Calculated properties

r2SCAN predicts that B2C2Sc in Pbam, #55 has a formation enthalpy of -0.54 eV/atom.
r2SCAN gives ScHf6Pt7Ge7 in R3 a formation enthalpy of -1.06 eV/atom.
r2SCAN predicts that LiO6ScTi2 in R3, #146 has a formation enthalpy of -3.33 eV/atom.
r2SCAN predicts that VNi12CuZn2 in I4/mmm has a formation enthalpy of -0.12 eV/atom.
r2SCAN gives C8CuTa15 in P3m1, #156 (without spin polarization) a formation enthalpy of -0.56 eV/atom.
HSE06 predicts that LaThGeSi3 in Imm2 has a formation enthalpy of -0.66 eV/atom.
r2SCAN predicts that CoGeMnNi in P42/mmc, #131 has a formation enthalpy of -0.30 eV/atom.
r2SCAN predicts that SrAg2O4 in P42/mmc has a formation enthalpy of -0.97 eV/atom.
r2SCAN predicts that Ir18Mo16Ru19Zn27 in P-4m2, #115 has a formation enthalpy of -0.13 eV/atom.
r2SCAN+rVV10 predicts that NaSb2Te4 in R-3m, #166 has a formation enthalpy of -0.32 eV/atom.
r2SCAN gives LiZnGaAs2 in P-4m2 a formation enthalpy of -0.52 eV/atom.
optB88-vdW predicts that InSnTe3 in P21/m, #11 has a formation enthalpy of -0.24 eV/atom.
r2SCAN gives IrZn in P-6m2 a formation enthalpy of -0.22 eV/atom.
r2SCAN gives LuCoC in P42/mmc a formation enthalpy of -0.39 eV/atom.
r2SCAN+rVV10 gives As2BaBe2 in P-3m1, #164 a formation enthalpy of -0.68 eV/atom.
r2SCAN predicts that BaPd2Sn in Pmmn, #59 has a formation enthalpy of -0.76 eV/atom.
r2SCAN predicts that As2MgZr in P63mc, #186 has a formation enthalpy of -1.01 eV/atom.
r2SCAN predicts that La3Ni2Si2 in Immm has a formation enthalpy of -0.63 eV/atom.
r2SCAN+rVV10 predicts that AsGa3S3 in Pmn21, #31 has a formation enthalpy of -0.68 eV/atom.
r2SCAN+rVV10 gives K2O8RbTa in I-42m, #121 a formation enthalpy of -1.61 eV/atom.
r2SCAN gives NNa5O3Si in P21/m, #11 a formation enthalpy of -1.60 eV/atom.
r2SCAN+U+rVV10 gives Mo9O23F8 in P1 a formation enthalpy of -2.01 eV/atom.
PBEsol predicts that Bi2C4Ta3Zr2 in P-3m1, #164 has a formation enthalpy of -0.65 eV/atom.
r2SCAN predicts that LiPt2Be in Fm-3m has a formation enthalpy of -0.72 eV/atom.
r2SCAN predicts that Fe2NiAl3 in Pmmm has a formation enthalpy of -0.36 eV/atom.
r2SCAN+U gives CaO5PV in C2/c, #15 a formation enthalpy of -2.91 eV/atom.
r2SCAN gives HeSi6Zr10 in P-62m, #189 (without spin polarization) a formation enthalpy of -0.70 eV/atom.
r2SCANh gives Cu15Ge8InS32Zn8 in P-4, #81 a formation enthalpy of -0.58 eV/atom.
r2SCAN+rVV10 predicts that HfMgTe6Y2 in P-31m, #162 has a formation enthalpy of -1.29 eV/atom.
r2SCAN+rVV10 gives AgNiO4V in P4122, #91 a formation enthalpy of -1.68 eV/atom.
r2SCAN predicts that AgHoO2 in R-3m, #166 has a formation enthalpy of -2.52 eV/atom.
r2SCAN gives Ba6O37V12 in P1, #1 a formation enthalpy of -2.77 eV/atom.